DFT results

According to r2SCAN with HSE06 band edges, amorphous zirconia with a crystalline Ni3Ta overlayer, with 7 O/nm² at the interface (remark: a learned potential made the glass; doubtful) has a p-type SBH of 3.498 eV.

At the r2SCAN+rVV10 level, Pm-3m lanthanum hexaboride (111)/I41md tantalum phosphide (101) shows a work of separation per unit area of 1.85 J/m^2, a minimum distance across the interface d_min of 1.94 Å and a contact potential difference of -0.79 eV.

According to r2SCAN+rVV10, Im-3m niobium(110)/4H silicon carbide (10-10) (remark: this method failed a lab check: work of separation) has a work of separation per unit area of 3.92 J/m^2.

According to r2SCAN+rVV10 with HSE06 band edges, Pm-3m YbHg(100) on Pca21 zirconia(100) (remark: this method failed a lab check: a barrier's change between two metals on one substrate) has an n-type SBH of 0.94 eV and a p-type SBH of 4.56 eV.

At the r2SCAN+rVV10 level, Cmcm zirconium monosilicide (001)/F-43m silicon carbide (110) shows a minimum distance across the interface d_min of 1.98 Å and a dipole potential step across the interface of -1.47 eV.

At the r2SCAN+rVV10 with HSE06 band edges level, the Cc copper germanium selenide (010)/F-43m gallium phosphide (110) interface shows a valence band offset ΔE_v (positive if lower in GaP) of 0.73 eV and a conduction band offset ΔE_c (positive if lower in GaP) of -1.00 eV.

At the r2SCAN+rVV10 level, gold(001) in contact with zinc blende-structured boron nitride (110) shows a separation between the metal and substrate slabs of 2.26 Å.

At the r2SCAN+rVV10 level, R-3m YOF(0001) on Fd-3m Si(111) shows a minimum distance across the interface d_min of 3.34 Å.